H interstitial near the polar-face interfaces of SiO2 on 4H-SiC, model 3, 4.7 Å into the 4H-SiC from interface 2, the C face, (000-1), of 4H-SiC against SiO2, bonded to 1 C at charge +1, bonded to 3 Si at charge -1 | HSE06 hybrid DFT (remark: one site in one model; this method missed its lab check) | defect level (+1/-1) above E_V of 4H-SiC: 1.84 eV | (+1/-1) level below E_C of 4H-SiC: 1.29 eV | E_t − E_v (+1/-1), a-SiO2: 4.54 eV | depth of the (+1/-1) defect level below the conduction band edge of amorphous SiO2: 2.93 eV
an O vacancy with added H near the interface of Al2O3 on 4H-SiC(0001), 0.8 Å into the amorphous Al2O3 from interface 1, the Si face, (0001), of 4H-SiC against Al2O3 | HSE06 hybrid DFT (remark: one site in one model; a metastable level; the passivant doesn't stay bonded at the defect; this method missed its lab check) | defect level (+3/+2) above E_V of 4H-SiC: 0.89 eV